Q: What does r²SCAN+rVV10 on rescaled r²SCAN geometries give for hydrogen trapped by the tantalum vacancy in tetragonal TiTaN2 (I41/amd, No. 141) (remark: not checked against measurements; the real crystal is probably full of vacancies, unlike this ideal one; the lone vacancy reconstructs, with one Ti atom moved from its own site to a site of Ta)?
A: The base-10 logarithm of the number of vacancies per host atom needed to bind half of the hydrogen atoms at 100 °C is -13.5, the base-10 logarithm of the number of vacancies per host atom needed to bind half of the hydrogen atoms at 400 °C is -7.7 and the base-10 logarithm of the number of vacancies per host atom needed to bind half of the hydrogen atoms at 800 °C is -5.0.